First-principles data

With DFT (PBEsol), we obtain for an isolated Rh adatom at an Ge-alloyed A-type step edge on Rh(111) (Ge in alternate edge sites) (remark: the adatom is metastable, as it's lower once it enters or rearranges the surface; the added element's arrangement is assumed) a closest Ge contact distance at the base of the step of 2.47 Å, an atoms-in-molecules (Bader) charge at the step foot of -0.08 e and a magnitude of the Hirshfeld spin moment at the step's foot of 0.00 μ_B.